Computed values

Q: What does PBEsol ΔSCF on r2SCAN+rVV10 geometries give for a surface Ti atom (bonded to 5 O, and to O of the adsorbate; 1.3 Å below the adsorbate-free surface's top heavy atom; one of 2 alike) beside reacted acetic acid (split into C2H3O2 (on Ti) and H (on O)) on bare (110) surface of rutile TiO$_2$ (coverage 0.87 × 10¹⁴ cm⁻²) (remark: its calibration, in a metal, may not carry over; other products may be lower; less sure, as electrons probably drifted into a level that the hole pulls down; less sure for a transition metal in a compound)?
A: The Ti 2p3/2 core-level binding energy (CLBE, from the surface's pre-adsorption vacuum level, aligned to one measured peak) is 463.48 eV.